Computed values

amorphous InZnO_x (In/Zn = 5/1), O atom (neighbours Zn at 1.92 Å (which has 4 O), Zn at 2.07 Å (5 O), In at 2.08 Å (5 O)), pristine structure from quench run 7, 1 eV line broadening, absolute energy scale set by the measured peak of ZnO by r2SCAN with a full core hole (remark: such values missed their lab check; a learned potential made the glass) → onset of the O K-edge absorption (where the cross-section reaches 0.25 Mb) 531.23 eV, centroid of the O K-edge absorption (over 528 to 548 eV) 538.17 eV, peak energy of the O K-edge absorption (the only peak) 534.5 eV
β-Si₃N₄(0001) with NH₂ and NH coverages of 6.0 and 6.0 nm⁻², band of the antisymmetric Hf-N stretch of N bonded to two C and Hf (mixed with the rock of CH3 bonded to N; one mode per cell) at the reacting site after the step N-H* + Hf(NMe2)4 → N-Hf(NMe2)3* + HNMe2, 1.5 nm² surface cell by r2SCAN+rVV10 (remark: the product may have lower forms; less sure, as it couples to atoms that were held) → share of the named motion in the band 30 %
[Mn(C₂H₅NO₂)(OH)(H₂O)₄]²⁺(aq), octahedral, quintet, ligand bound by 1 carboxyl O, protonated at amine N; ligand, in any protonation state: glycinate by B3LYP-D4/C-PCM with 12 explicit outer waters → mean bond length from Mn to the ligand's carboxyl O 1.931 Å, mean bond length from Mn to hydroxide 1.831 Å, mean bond length from Mn to water 2.140 Å, number of hydrogen bonds donated to the outer waters 9, number of hydrogen bonds accepted from the outer waters 2
zinc blende GaP [F-43m, #216], Cr_Ga, charge -2, spin 5/2, about Td symmetry, nucleus: Ga with 4 P at 2.35 to 2.36 Å, 7.72 Å from the atom with the most spin, mean of 12 alike by HSE06 (remark: the isotropic part lacks core polarization) → isotropic ⁶⁹Ga hyperfine coupling a 2.77 MHz, axial ⁶⁹Ga hyperfine coupling b (A∥ = a + 2b) 0.10 MHz
SiClF₃ adsorbed on the Co/Si termination of CoSi₂(110) by rev-vdW-DF2 → zero-point energy change on adsorption 0.02 eV, net Bader charge on the adsorbate -0.05 e, work function change on adsorption (one adsorbate per 1.21 nm²) -0.09 eV, highest harmonic wavenumber of the adsorbate 965 cm-1
porous carbon-doped oxide (SiCOH) with a methyl-to-silicon ratio of 2:3 (Si₂₇C₁₈O₄₅H₅₄ supercell), reaction Si-O + H2S → Si-SH + H-O of one molecule with one Si-O bond, at one 1.63 Å bond picked for a low product, with the attacked Si bonded to 3 O and 1 C, and the leaving O to 2 Si at an angle of 151° to the bond, with the molecule beside it, before it reacts by r2SCAN+rVV10 (remark: the glass is a bond-switching model) → Bader charge of the attacked Si 3.16 e, Bader charge of the leaving O -1.65 e, Bader charge of the molecule's S 0.03 e, Bader charge of the transferred H -0.01 e
non-crystalline In–Ga–Zn oxide with [In]:[Ga]:[Zn] = 1:3:2, In atom (bonded to 5 O; 3.41 Å from the defect) at an O vacancy (charge 0; the missing O was bonded to 1 In and 2 Zn; nearest metals Zn at 1.8 Å, In at 1.8 Å, Zn at 1.8 Å, In at 3.4 Å and In at 3.4 Å) by r2SCAN (remark: such values missed their lab check, which had only other elements; a learned potential made the glass) → quadrupole coupling C_Q of ¹¹⁵In 264 MHz, field-gradient asymmetry η 0.34
EI fragmentation TiF₄(AsH₃) + e⁻ → [AsH₃]⁺ + TiF₄ + 2e⁻ (gas phase) by CCSD(T)//ωB97X-D3(BJ) (remark: not checked against measurements; some of this molecule's thresholds have a large triples correction) → thermochemical threshold energy at 0 K 9.83 eV
pristine Ru(0001), Cl atom (in Cl3Si; bonded to Si) of the adsorbed product of the step SiCl4 → SiCl3* + Cl*, adsorbed at a surface density of 0.99 × 10¹⁴ per cm² by RPBE ΔSCF on r2SCAN+rVV10 geometries (remark: not checked against measurements; the product may have lower forms) → core-level Cl 2p3/2 binding-energy shift (relative to Cl bonded to Si in gaseous SiCl4, after adding the adsorbate-free surface's work function) -2.59 eV
α-cristobalite SiO₂(101) surface with 4.9 single silanol groups per nm², band of the Si-O stretch of OH bonded to Si (mixed with the bend of OH bonded to Si; the lower in wavenumber of 2 such; one mode per cell) at the reacting site after the step O-MoCl4* + BEt3 → O-MoEtCl3* + BEt2Cl (earlier: MoCl5 binds at O-H and loses Cl as HCl), 1.6 nm² surface cell by rev-vdW-DF2 (remark: such values missed their lab check in r2SCAN+rVV10; the product may have lower forms) → harmonic wavenumber 869 cm-1
the first transition state in the aqueous cleavage of the Si-N bond of SiF3-NHSiH3 (a cluster model of silicon nitride) by HF2⁻, 1 further explicit water, etchant at 1 mol/L, associative path; at this point: Si-F forms by B3LYP-D4/C-PCM (remark: the vibrations don't confirm a saddle) → Si-N distance (bond to the leaving group) 1.663 Å, magnitude of the imaginary frequency 30 cm-1, Si-F distance (forming bond) 3.201 Å, angle between the forming bond and the bond to the leaving group 61 degrees
amorphous Ga₂O₃ (a-Ga₂O₃), O atom (neighbours Ga at 1.85 Å (which has 5 O), Ga at 1.87 Å (4 O), Ga at 1.95 Å (5 O); 2.57 Å from the defect) at an O vacancy holding one H (charge -1; as H on metal; the missing O was bonded to 3 Ga; nearest metals Ga at 1.7 Å, Ga at 1.7 Å, Ga at 2.0 Å, Ga at 3.3 Å and Ga at 3.3 Å) by r2SCAN ΔSCF (remark: not checked against measurements; a learned potential made the glass; metals trap two of the electrons; without the cell's charged background, about 0.2 eV higher per unit of positive charge) → core-level O 1s binding-energy shift (relative to its element's mean in the defect-free film) -0.11 eV
diffusion of the pair of substitutional Ti and a vacancy on Rh sites along the Σ5 (310)[001] symmetric tilt grain boundary in CsCl-type RhAl by r2SCAN (remark: not checked against measurements) → migration barrier (along [001]) 1.52 eV
SiHMe3 adsorbed on amorphous HfO2 with 6.7 F per nm², molecular adsorption, coverage 0.84 nm⁻² by r2SCAN+rVV10 (remark: one small patch, and a learned potential made the glass; the surface is metastable, as it has a lower form) → shortest bond from adsorbate H to surface Hf 2.18 Å, largest change in Si-H bond length on adsorption 0.019 Å, largest change in Si-C bond length on adsorption -0.011 Å
CH₂CCHCCH adspecies on the Al termination of NiAl(100) by rev-vdW-DF2 → shortest bond from adsorbate C to surface Al 1.99 Å, longest C-H bond length within the adsorbate 1.11 Å, longest C-C bond length within the adsorbate 1.48 Å
atomic Si adsorbed on Rh(100) by RPBE//rev-vdW-DF2 (remark: the same calculation in rev-vdW-DF2 missed its lab check) → formation energy (against SiH4(g) and H2(g)) -1.85 eV